DFT results

r²SCAN run on GeSnO4 (Cmmm) finished: bulk modulus K = 230 GPa
PET-OMat-S (machine-learned potential) run on Zr₃NiAuCuAl₃ (P6̄, hexagonal) (remark: without LO-TO splitting) finished: ω_max(Γ) = 323 1/cm
r²SCAN run on CdPbGeO₄ (Pmc2₁, orthorhombic) finished: unit cell dimension a = 3.295 Å, lattice parameter b = 9.926 Å, lattice parameter c = 5.979 Å, density = 7.747 g/cm^3, average nearest-neighbour interatomic distance = 2.089 Å, smallest first-neighbour distance of germanium = 1.892 Å
HSE06 run on Sb3Ga2PAs4 (Imm2) finished: E_form = 0.08 eV per atom